At the transition-state theory on rev-vdW-DF2 on r2SCAN+rVV10 geometries level, one Kr atom in amorphous SiO$_{2}$ network (remark: not checked against measurements; a learned potential made the glass; uncertain by an order of magnitude or more) shows a decadic logarithm of the gas permeability coefficient in mol/(m s Pa), low-concentration limit, 200 °C, median of 5 model cells of -33.0, a decadic logarithm of the gas permeability coefficient in mol/(m s Pa), low-concentration limit, 400 °C, median of 5 model cells of -27.5 and a decadic logarithm of the gas permeability coefficient in mol/(m s Pa), low-concentration limit, 900 °C, median of 5 model cells of -21.8.
At the transition-state theory on r2SCAN+rVV10 level, one HF molecule in fluorinated silica glass (SiOF) at 7 at.% F (simulated as Si$_{36}$F$_{8}$O$_{68}$) (remark: not checked against measurements; the glass is a bond-switching model; uncertain by an order of magnitude or more; a real film may be far more permeable; in some cells the gas only turns or shifts at the saddle) shows a decadic logarithm of the gas permeability coefficient in mol/(m s Pa), low-concentration limit, 200 °C, median of 5 model cells of -14.0, a decadic logarithm of the gas permeability coefficient in mol/(m s Pa), low-concentration limit, 400 °C, median of 5 model cells of -14.2 and a decadic logarithm of the gas permeability coefficient in mol/(m s Pa), low-concentration limit, 900 °C, median of 5 model cells of -14.3.
According to transition-state theory on r2SCAN+rVV10, one triplet O2 molecule in organosilicate glass (SiCOH) with CH3/Si = 2/3 (Si$_{27}$C$_{18}$O$_{45}$H$_{54}$ model) (one amorphous cell, at the diffusion path's bottleneck, nearest atom 1.75 Å from its center in the gas-free matrix, minimum penetrant–matrix distance O–H 2.57 Å) (remark: not checked against measurements; the glass is a bond-switching model; the search can miss sites where the gas takes an electron or reacts; what the saddle joins is unconfirmed; the top is approximate, as no saddle converged; uncertain by an order of magnitude or more; a real film may be far more permeable) has a log10 of that cell's dilute-gas permeability in mol/(m s Pa) at 25 °C of -13.1, a log10 of that cell's dilute-gas permeability in mol/(m s Pa) at 200 °C of -13.2 and a log10 of that cell's dilute-gas permeability in mol/(m s Pa) at 400 °C of -13.1.
According to transition-state theory on PBE0-D3(BJ) on r2SCAN+rVV10 geometries, one Xe atom in amorphous Si$_{4}$O$_{5}$N$_{2}$ network (remark: not checked against measurements; a learned potential made the glass; uncertain by an order of magnitude or more; a real film may be far more permeable) has a decadic logarithm of the gas permeability coefficient in mol/(m s Pa), low-concentration limit, 25 °C, median of 5 model cells of -89.8, a decadic logarithm of the gas permeability coefficient in mol/(m s Pa), low-concentration limit, 200 °C, median of 5 model cells of -61.9, a decadic logarithm of the gas permeability coefficient in mol/(m s Pa), low-concentration limit, 400 °C, median of 5 model cells of -47.8 and a decadic logarithm of the gas permeability coefficient in mol/(m s Pa), low-concentration limit, 900 °C, median of 5 model cells of -33.5.
At the transition-state theory on PBE0-D3(BJ) on r2SCAN+rVV10 geometries level, one Ne atom in amorphous SiOCN (hydrogen content 11 at.%, cell composition Si$_{40}$O$_{40}$N$_{18}$C$_{10}$H$_{14}$) (remark: not checked against measurements; the glass is a bond-switching model; uncertain by an order of magnitude or more; a real film may be far more permeable; in some cells the top is approximate, as no saddle converged) shows a decadic logarithm of the gas permeability coefficient in mol/(m s Pa), low-concentration limit, 25 °C, median of 5 model cells of -19.8, a decadic logarithm of the gas permeability coefficient in mol/(m s Pa), low-concentration limit, 200 °C, median of 5 model cells of -17.5 and a decadic logarithm of the gas permeability coefficient in mol/(m s Pa), low-concentration limit, 400 °C, median of 5 model cells of -16.4.
According to transition-state theory on PBE0-D3(BJ) on r2SCAN+rVV10 geometries, one NO molecule in hydrogenated amorphous silicon carbonitride (a-SiCN:H, 21 at.% H, Si$_{46}$N$_{32}$C$_{26}$H$_{28}$ cell) (remark: not checked against measurements; the glass is a bond-switching model; the search can miss sites where the gas takes an electron or reacts; for the intact gas, which may also react with the glass; may be too low, as a cell with no path isn't counted; uncertain by an order of magnitude or more; a real film may be far more permeable; in some cells the gas reacts beyond the saddle) has a decadic logarithm of the gas permeability coefficient in mol/(m s Pa), low-concentration limit, 25 °C, median of 3 model cells of -33.7, a decadic logarithm of the gas permeability coefficient in mol/(m s Pa), low-concentration limit, 200 °C, median of 3 model cells of -27.0 and a decadic logarithm of the gas permeability coefficient in mol/(m s Pa), low-concentration limit, 400 °C, median of 3 model cells of -23.6.
At the transition-state theory on r2SCAN+rVV10 level, one CO molecule in hydrogenated amorphous silicon carbonitride (a-SiCN:H, 39 at.% H, Si$_{36}$N$_{22}$C$_{28}$H$_{54}$ cell) (one amorphous cell, at the diffusion path's bottleneck, nearest atom 2 Å from its center in the gas-free matrix, minimum penetrant–matrix distance C–H 2.14 Å) (remark: not checked against measurements; the glass is a bond-switching model; for the intact gas, which may also react with the glass; uncertain by an order of magnitude or more; a real film may be far more permeable) shows a log10 of that cell's dilute-gas permeability in mol/(m s Pa) at 25 °C of -21.5, a log10 of that cell's dilute-gas permeability in mol/(m s Pa) at 200 °C of -19.2 and a log10 of that cell's dilute-gas permeability in mol/(m s Pa) at 400 °C of -18.0.
According to transition-state theory on r2SCAN+rVV10, one CO2 molecule in amorphous silicon oxycarbide with 9% C and no H (modelled as Si42C10O64) (remark: not checked against measurements; the glass is a bond-switching model; for the intact gas, which may also react with the glass; uncertain by an order of magnitude or more; a real film may be far more permeable; in some cells one of the path's saddles is unconfirmed, so the barrier may be too low) has a decadic logarithm of the gas permeability coefficient in mol/(m s Pa), low-concentration limit, 200 °C, median of 5 model cells of -19.8, a decadic logarithm of the gas permeability coefficient in mol/(m s Pa), low-concentration limit, 400 °C, median of 5 model cells of -18.4 and a decadic logarithm of the gas permeability coefficient in mol/(m s Pa), low-concentration limit, 900 °C, median of 5 model cells of -17.0.
At the transition-state theory on r2SCAN on r2SCAN+rVV10 geometries level, one NH3 molecule in borophosphosilicate glass with three B and two P to 14 Si (modelled as Si28B6P4O75) (remark: not checked against measurements; the glass is a bond-switching model; uncertain by an order of magnitude or more; a real film may be far more permeable; in some cells a lower path may be missing, or the barrier is only a lower bound for its path) shows a decadic logarithm of the gas permeability coefficient in mol/(m s Pa), low-concentration limit, 200 °C, median of 5 model cells of -22.9, a decadic logarithm of the gas permeability coefficient in mol/(m s Pa), low-concentration limit, 400 °C, median of 5 model cells of -20.6 and a decadic logarithm of the gas permeability coefficient in mol/(m s Pa), low-concentration limit, 900 °C, median of 5 model cells of -18.1.
According to transition-state theory on r2SCAN+rVV10, one HF molecule in amorphous SiBCN (hydrogen content 8 at.%, cell composition Si$_{28}$B$_{24}$N$_{54}$C$_{8}$H$_{10}$) (one amorphous cell, at the diffusion path's bottleneck, nearest atom 2.05 Å from its center in the gas-free matrix, minimum penetrant–matrix distance H–N 2.08 Å) (remark: not checked against measurements; the glass is a bond-switching model; may hold only below about 10^-2 Pa; for the intact gas, which may also react with the glass; the gas reacts beyond the saddle; uncertain by an order of magnitude or more; a real film may be far more permeable) has a log10 of that cell's dilute-gas permeability in mol/(m s Pa) at 25 °C of -13.8.
At the transition-state theory on r2SCAN+rVV10 level, one H2O molecule in hydrogen-containing amorphous carbon (36 at.% H, cell formula C$_{96}$H$_{54}$) (passing through the 26-membered carbon ring at one cell's bottleneck, centered 1.39 Å from the nearest atom of the glass before gas insertion, closest approach H to H 1.83 Å) (remark: not checked against measurements; the glass is a bond-switching model; for the intact gas, which may also react with the glass; uncertain by an order of magnitude or more; a real film may be far more permeable) shows a log10 of that cell's dilute-gas permeability in mol/(m s Pa) at 200 °C of -32.9 and a log10 of that cell's dilute-gas permeability in mol/(m s Pa) at 400 °C of -27.7.
At the transition-state theory on r2SCAN on r2SCAN+rVV10 geometries level, one CH4 molecule in PSG with a cation fraction P/(P + Si) of 1/9 (model Si$_{32}$P$_{4}$O$_{74}$) (remark: not checked against measurements; the glass is a bond-switching model; uncertain by an order of magnitude or more; a real film may be far more permeable; in some cells the gas only turns or shifts at the saddle, or counted from a lower form of the glass, or one of the path's saddles is unconfirmed, so the barrier may be too low) shows a decadic logarithm of the gas permeability coefficient in mol/(m s Pa), low-concentration limit, 25 °C, median of 5 model cells of -42.9, a decadic logarithm of the gas permeability coefficient in mol/(m s Pa), low-concentration limit, 200 °C, median of 5 model cells of -32.8, a decadic logarithm of the gas permeability coefficient in mol/(m s Pa), low-concentration limit, 400 °C, median of 5 model cells of -27.6 and a decadic logarithm of the gas permeability coefficient in mol/(m s Pa), low-concentration limit, 900 °C, median of 5 model cells of -22.2.
At the transition-state theory on r2SCAN+rVV10 level, one Ne atom in hydrogenated amorphous silicon carbide (SiC:H) with 42% H (modelled as Si40C44H60) (at one cell's bottleneck, centred 1.37 Å from the nearest atom of the undisturbed glass, closest contact Ne to H 2.03 Å) (remark: not checked against measurements; the glass is a bond-switching model; uncertain by an order of magnitude or more; a real film may be far more permeable) shows a log10 of that cell's dilute-gas permeability in mol/(m s Pa) at 25 °C of -20.2, a log10 of that cell's dilute-gas permeability in mol/(m s Pa) at 200 °C of -17.8 and a log10 of that cell's dilute-gas permeability in mol/(m s Pa) at 400 °C of -16.5.
At the transition-state theory on r2SCAN+rVV10 level, one H2O molecule in organosilicate glass (SiCOH) with CH2 as a quarter of its bridges (modelled as Si32C16O48H32) (at one cell's bottleneck, centred 1.75 Å from the nearest atom of the undisturbed glass, closest contact H to O 1.89 Å) (remark: not checked against measurements; the glass is a bond-switching model; may hold only below about 10^4 Pa; uncertain by an order of magnitude or more; a real film may be far more permeable) shows a log10 of that cell's dilute-gas permeability in mol/(m s Pa) at 25 °C of -13.0.
At the transition-state theory on r2SCAN+rVV10 level, one HF molecule in a-SiO$_{2}$ with OH:Si = 1:6 (Si$_{36}$O$_{75}$H$_{6}$ cell) (one amorphous cell, at its Si9O9 ring bottleneck, nearest atom 2.63 Å from the center in the gas-free matrix, minimum penetrant–matrix distance H–O 1.72 Å) (remark: not checked against measurements; the glass is a bond-switching model; may hold only below about 10^1 Pa; a lower path may be missing; uncertain by an order of magnitude or more; a real film may be far more permeable) shows a log10 of that cell's dilute-gas permeability in mol/(m s Pa) at 25 °C of -10.6.
According to transition-state theory on PBE0-D3(BJ) on r2SCAN+rVV10 geometries, one triplet O2 molecule in amorphous Si$_{2}$N$_{2}$O network (remark: not checked against measurements; a learned potential made the glass; the search can miss sites where the gas takes an electron or reacts; for the intact gas, which may also react with the glass; uncertain by an order of magnitude or more; a real film may be far more permeable; in some cells the gas is partly an ion, which semilocal DFT favours, or the gas reacts beyond the saddle, or another electronic state may be lower, or some of the gas's spin passes to the glass) has a decadic logarithm of the gas permeability coefficient in mol/(m s Pa), low-concentration limit, 25 °C, median of 5 model cells of -79.8, a decadic logarithm of the gas permeability coefficient in mol/(m s Pa), low-concentration limit, 200 °C, median of 5 model cells of -56.2, a decadic logarithm of the gas permeability coefficient in mol/(m s Pa), low-concentration limit, 400 °C, median of 5 model cells of -44.2 and a decadic logarithm of the gas permeability coefficient in mol/(m s Pa), low-concentration limit, 900 °C, median of 5 model cells of -31.9.